{"compound": "zinc-blende GaP", "space_group": "F-43m", "system": "Hf on Ga's site, net spin 0 μB at charge +1 and 1 μB at charge 0", "method": "HSE06 + one-dimensional multiphonon theory", "remark": "from an extrapolated curve; other routes probably dominate; such values missed their lab check badly, and real capture can be far faster", "direct nonradiative multiphonon electron capture cross section at T = 300 K, initial charge state +1 [cm²]": 1.1e-22, "direct nonradiative multiphonon electron capture cross section at T = 150 K, initial charge state +1 [cm²]": 3.9e-24, "direct nonradiative multiphonon electron capture cross section at T = 450 K, initial charge state +1 [cm²]": 2.3e-21, "electron capture coefficient Cn at 300 K by direct multiphonon capture, initial charge state +1 [cm³/s]": 2.1e-15, "Eσ for electron capture near 300 K, initial charge state q = +1 [eV]": 0.18}
{"compound": "gaseous RuO2I2", "system": "name: diiododioxoruthenium", "method": "binary-encounter-Bethe (BEB) theory on G0W0 levels//ωB97X-D3(BJ)", "remark": "not checked against measurements", "Maxwellian-averaged ionization rate coefficient at an electron temperature of 2 eV [m³/s]": 6.9e-16, "Maxwellian-averaged ionization rate coefficient at an electron temperature of 3 eV [m³/s]": 5.2e-15, "Maxwellian-averaged ionization rate coefficient at an electron temperature of 5 eV [m³/s]": 3.1e-14, "Maxwellian-averaged ionization rate coefficient at an electron temperature of 10 eV [m³/s]": 1.4e-13}
{"compound": "otherwise Cl-terminated Si(001)-(2×1)", "system": "reaction C2H2(g) → C2H2* (addition to dangling bonds; one C atom bonds to each site) at the two atoms of one dimer (bare Si and bare Si), slab area 2.36 nm² per cell", "method": "r2SCAN+rVV10", "length of the new C-Si bond in the product (shorter of two) [Å]": 1.89, "length of the new C-Si bond in the product (longer of two) [Å]": 1.89}
{"compound": "low-cristobalite SiO₂(101) carrying 2.4 TMS-capped sites (OSiMe3) and 2.4 OH per nm²", "system": "reaction O-H* + AlMe3 → O-AlMe2* + CH4 (first ligand exchange), slab area 1.63 nm² per cell", "method": "HSE06-D3(BJ)//r2SCAN+rVV10 with a ωB97M-V cluster correction", "remark": "not checked against measurements; includes a rearrangement after desorption", "energy required to desorb the gaseous product [eV]": -0.19}
{"compound": "H transfer to the surface (Si₃H₈* → SiH₃SiH₂SiH₂* + H*) on the Si-terminated NbSi₂(10-12) slab with a preadsorbed I layer of 5.2 atoms nm⁻²", "system": "cell cross-section 1.53 nm^2", "method": "rev-vdW-DF2", "remark": "this method missed its lab check on clean surfaces' barriers; the layer rearranges into a higher form than its reference, and a lower one may exist; the surface itself rearranges; no saddle, as the path falls straight to the products", "E_max(proposed path) − E(separately adsorbed products) [eV]": 0.70}
{"compound": "IrAl", "space_group": "Pm-3m", "system": "Nb on Ir's site", "method": "DFT-r2SCAN", "Nb Bader charge [e]": -0.44, "Nb site moment, m(Nb) [Bohr magnetons]": 1.07, "relaxation volume [Å^3]": 5.8, "shortest Nb-Al interatomic distance [Å]": 2.63, "shortest Nb-Ir interatomic distance [Å]": 3.02}
{"compound": "amorphous MgSiO3", "system": "reaction Si-O + HBr → Si-Br + H-O of one molecule with one Si-O bond, at one 1.73 Å bond picked as typical, with the attacked Si bonded to 4 O, and the leaving O to 2 Si and 1 Mg at angles of 120° and 132° to the bond", "method": "r2SCAN on r2SCAN+rVV10 geometries", "remark": "the same calculation in r2SCAN+rVV10 missed its lab check on reaction energies; a learned potential made the glass; other bonds change too; the search is unsure in glasses with a metal; the molecule falls apart with no barrier", "reaction energy ΔE referenced to the isolated molecule and the bare glass, negative if favorable [eV]": 1.76}
{"compound": "amorphous ternary oxide containing gallium and zinc in a mole ratio of 1 to 5", "system": "Zn atom (bonded to 4 O; 3.92 Å from the defect) at an O vacancy (charge 0; the missing O was bonded to 1 Ga and 3 Zn; nearest metals Zn at 1.4 Å, Zn at 1.8 Å, Zn at 1.9 Å, Ga at 3.0 Å and Zn at 3.4 Å)", "method": "HSE06 on r2SCAN geometries", "remark": "such values missed their lab check; a learned potential made the glass; includes a lasting rearrangement of the glass", "⁶⁷Zn quadrupolar coupling constant C_Q [MHz]": 19.4}
{"compound": "bare AlN(10-10) surface", "system": "ordered monolayer of the thiol C6H6S (R-SH → RS* + H*, R = phenyl, H* on a surface anion)", "method": "r2SCAN+rVV10 on rev-vdW-DF2 geometries", "remark": "not checked against measurements; a small difference, which magnifies errors", "energy change per molecule added on taking the packing density from 2.59 to 3.24 per nm² (negative if energy is released) [eV]": -2.7, "energy change per molecule added on taking the packing density from 3.24 to 4.32 per nm² (negative if energy is released) [eV]": -3.0}
{"compound": "a-InGaZnO (In:Ga:Zn = 2:3:1)", "system": "O atom (neighbours Ga at 1.91 Å (which has 5 O), Ga at 1.92 Å (6 O), Ga at 1.96 Å (6 O)), pristine, quenched model 4, 1 eV broadening, energies calibrated against the measured ZnO peak", "method": "r2SCAN with a full core hole", "remark": "not checked against measurements; a learned potential made the glass", "absolute height of the 1st of 3 peaks in the oxygen K-edge absorption spectrum [Mb]": 1.24, "peak absorption cross section at the oxygen K edge (2nd peak out of 3) [Mb]": 1.14, "O K-edge XANES peak cross-section (peak 3 of 3) [Mb]": 0.82}
{"compound": "the reaction SiH3CH3* → SiH2CH3* + H* on Si-terminated TaSi2(10-12) precovered with 9.2 Cl per nm²", "system": "1.53 nm² cell", "method": "optB88-vdW//rev-vdW-DF2", "remark": "the same calculation in rev-vdW-DF2 missed its lab check on clean surfaces' barriers; the surface itself rearranges; the layer has a lower arrangement that the search missed; the layer rearranges into a higher form than its reference, and a lower one may exist; may include a further rebuilding of the surface; the layer is metastable", "forward activation barrier from the adsorbed reactant [eV]": 1.09}
{"compound": "gas-phase protolysis Ti(N(CH3)2)3Cp + HCOOH → Ti(N(CH3)2)2(HCOO)Cp + HN(CH3)2", "method": "PBE0-D3(BJ)//ωB97X-D3(BJ)", "remark": "the same calculation in ωB97M-V missed its lab check on activation energies; a lower saddle may exist", "ΔHTS (298 K, singlet, step 1 of 2, vs. separated reactants) [kJ/mol]": -56.7}
{"compound": "InF₃(01-12) facet", "system": "reaction In* + N2H4(g) → In(N2H4)* at a top In atom (originally bonded to 6 F), 1.17 nm^2 surface supercell", "method": "rev-vdW-DF2//r2SCAN+rVV10", "remark": "not checked against measurements", "ligand-uptake reaction energy [eV]": -1.49}
{"compound": "bare Pt(111)", "system": "C atom (in C2H6In; bonded to 3 H and In; one of 2 alike) of the adsorbed product of the step InMe3 → InMe2* + Me*, coverage 0.94 per nm²", "method": "PBEsol ΔSCF on r2SCAN+rVV10 geometries", "remark": "its lab check passed, but had no case like this; the program warned about the relaxation's electronic state; the product may have lower forms", "EB(C 1s) (EF = 0, calibrated to one experimental line) [eV]": 282.59}
{"compound": "H/Si₀.₂₅Ge₀.₇₅(001)-(2×1) (covered except at the reacting site)", "system": "band of the symmetric stretch of H bonded to B and Si (mixed with the antisymmetric stretch of H bonded to B and Si; one mode per cell) at the reacting site after the step B2H6(g) → BH3* + BH3(g) (at the two atoms of one dimer (bare Si and bare Si)), supercell cross-section 2.5 nm²", "method": "DFT-PBEsol", "remark": "not checked against measurements; the product may have lower forms", "out-of-plane IR intensity per cell [km/mol]": 1.2}
{"compound": "Ge (germanium)", "system": "substitutional C atom complexed with a substitutional N atom, at the measured lattice, charge -2, spin 1/2, about C1 symmetry, nucleus: Ge with 3 Ge at 2.49 to 2.53 Å, with the most spin", "method": "DD-PBE0 on HSE06 geometries", "remark": "probably depends on the cell's size", "net spin within the atom's Voronoi cell [electrons]": 0.154}